Calculated properties

According to r2SCAN+rVV10, CsSiPTe (space group C2, No. 5) has a density of 3.85 g/cm³ and a cohesive energy of 3.46 eV/atom.

At the r2SCAN+rVV10 level, TlGe$_{2}$I$_{5}$ (space group I4/mcm, No. 140) shows a density of 5.73 g/cm³, an energy above competing phases of 54 meV/atom and a cohesive energy of 2.58 eV/atom.

According to DFT (r2SCAN), SnMgHo (space group I4/mmm, No. 139) has a density of 6.79 g/cm³, an energy above competing phases of -67 meV/atom and a states at Fermi level of 0.31 per eV per atom.

According to DFT (r2SCAN), ZnSrOSe (space group P6$_{3}$mc, No. 186) has a density of 4.98 g/cm³, an energy above competing phases of 0 meV/atom and a cohesive energy of 4.16 eV/atom.

According to DFT (r2SCAN), CoNiBe3 (space group Cmcm) has a density of 5.72 g/cm³, an energy above competing phases of 16 meV/atom, a cohesive energy of 4.47 eV/atom and a states at Fermi level of 0.21 per eV per atom.

At the DFT-PBEsol level, Pd3Te4 (space group Pm-3m) shows a density of 8.53 g/cm³ and a states at Fermi level of 0.83 per eV per atom.

According to DFT (r2SCAN), Al$_{4}$YCa (space group F-43m, No. 216) has a density of 3.18 g/cm³, an energy above competing phases of 17 meV/atom, a cohesive energy of 3.88 eV/atom and a states at Fermi level of 0.51 per eV per atom.

According to DFT (LDA), AuSc$_{2}$ (space group I4/mmm, No. 139) has a density of 7.99 g/cm³ and a states at Fermi level of 1.18 per eV per atom.

At the r2SCAN+U level, yttrium nickelate (YNiO$_{3}$) (space group P2$_{1}$/c, No. 14) shows a density of 6.13 g/cm³ and an energy above competing phases of -20 meV/atom.

According to DFT (r2SCAN), Mo$_{2}$P$_{3}$ (space group P-6m2, No. 187) has a density of 6.07 g/cm³, an energy above competing phases of 10 meV/atom, a cohesive energy of 4.89 eV/atom and a states at Fermi level of 0.18 per eV per atom.

According to DFT (r2SCAN), yttrium dicarbide (YC$_{2}$) (space group Pa-3, No. 205) has a density of 4.18 g/cm³, an energy above competing phases of 376 meV/atom, a cohesive energy of 6.49 eV/atom and a states at Fermi level of 0.48 per eV per atom. Experimentally, YC2 (I4/mmm) has a density of 4.58 g/cm³ (X-ray density). Experimentally, YC2 (tetragonal, I4/mmm) has a cohesive energy of 6.81 eV per atom (atomization energy from thermochemical data at 298 K).

At the DFT (r2SCAN) level, Al$_{5}$PdTh$_{3}$ (space group P-62m, No. 189) shows a density of 7.77 g/cm³, an energy above competing phases of 51 meV/atom, a cohesive energy of 4.99 eV/atom and a states at Fermi level of 0.51 per eV per atom.

At the r2SCAN+rVV10 level, Rb2HfI6 (space group P4/mnc) shows a density of 4.93 g/cm³, an energy above competing phases of -49 meV/atom and a cohesive energy of 3.28 eV/atom.

According to r2SCAN+D4, YLiP$_{2}$S$_{6}$ (space group P-31c, No. 163) has a density of 2.61 g/cm³ and an energy above competing phases of 20 meV/atom.

At the DFT (r2SCAN) level, LiPd2Ag2 (space group R-3m) shows a density of 9.39 g/cm³, an energy above competing phases of 44 meV/atom, a cohesive energy of 3.28 eV/atom and a states at Fermi level of 0.36 per eV per atom.

According to DFT (r2SCAN), Mg5Pt5Zn6Al4 (space group I-4) has a density of 8.86 g/cm³, an energy above competing phases of 164 meV/atom, a cohesive energy of 3.54 eV/atom and a states at Fermi level of 0.24 per eV per atom.

At the r2SCAN+rVV10 level, ordered MnSe$_{0.5}$S$_{0.5}$ (space group R-3m, No. 166) shows a density of 5.02 g/cm³, an energy above competing phases of 28 meV/atom and a cohesive energy of 4.16 eV/atom.

According to r2SCAN+rVV10, Ga$_{6}$PtSr (space group P4/mmm, No. 123) has a density of 7.60 g/cm³, an energy above competing phases of -7 meV/atom, a cohesive energy of 3.84 eV/atom and a states at Fermi level of 0.25 per eV per atom.

At the DFT (r2SCAN) level, VCu$_{2}$NaS$_{4}$ (space group P-42m, No. 111) shows a density of 2.77 g/cm³, an energy above competing phases of 16 meV/atom and a cohesive energy of 4.05 eV/atom.

At the DFT (r2SCAN) level, AlIr$_{3}$La$_{2}$ (space group R-3m, No. 166) shows a density of 12.72 g/cm³, an energy above competing phases of 13 meV/atom, a cohesive energy of 6.34 eV/atom and a states at Fermi level of 0.34 per eV per atom.

At the DFT (r2SCAN) level, TiMoB4 (space group Cmcm) shows a density of 6.04 g/cm³, an energy above competing phases of 50 meV/atom, a cohesive energy of 6.58 eV/atom and a states at Fermi level of 0.34 per eV per atom.

At the r2SCAN+rVV10 level, LiAs$_{4}$O$_{6}$Br (space group C2/m, No. 12) shows a density of 3.95 g/cm³, an energy above competing phases of 26 meV/atom and a cohesive energy of 4.06 eV/atom.

At the DFT (r2SCAN) level, silicane (SiH) shows a density of 1.39 g/cm³, an energy above competing phases of 38 meV/atom and a cohesive energy of 3.47 eV/atom.

At the DFT (r2SCAN) level, Re$_{2}$O$_{6}$H (space group Amm2, No. 38) shows a density of 7.27 g/cm³, an energy above competing phases of 34 meV/atom, a cohesive energy of 5.42 eV/atom and a states at Fermi level of 0.31 per eV per atom.